DFT results

SrSnF6 (space group R-3m); HSE06; computed smallest valence-to-conduction band gap at the same k-point 7.135 eV
CuAl3P2S2 (space group P-4m2); MACE-MPA-0 (machine-learned potential); volume per atom 19.9 Å³ per atom
NiNbGe2 (space group P4/nmm), spins antiparallel between neighbouring (110) planes; PBEsol (remark: doubtful: the average over energy may be far from the value at the Fermi level itself, and can even change the other way); density of states within about 0.4 eV of the Fermi energy 0.612 states/eV per atom
ordered Cs0.5Rb0.5ZnSb0.5P0.5 (space group P-3m1); PET-OMat-S (machine-learned potential); Voigt–Reuss–Hill shear modulus 17.59 GPa; Young's modulus (Voigt–Reuss–Hill average) 43.25 GPa; elastic stiffness constant C11 72.51 GPa; elastic stiffness constant C12 19.31 GPa; elastic stiffness constant C13 8.71 GPa; elastic stiffness constant C33 37.30 GPa